DFT results

Calculations on an electron trapped by its own lattice distortion in Mo4O16Rb4Th (No. 15) with r²SCAN yield an energy gain of the trapped state over the delocalized state of 1.05 eV, an energy level below the conduction band minimum of 2.24 eV, a lattice distortion energy of 1.19 eV and an activation energy for hopping of 0.39 eV.
With r2SCAN+rVV10, we obtain for F10SrTe2 (No. 15) an energy above the convex hull of 0.0 meV/atom, a cohesive energy of 3.99 eV/atom, a density of 4.94 g/cm3 and a ΔEf with SOC of -2.762 eV/atom.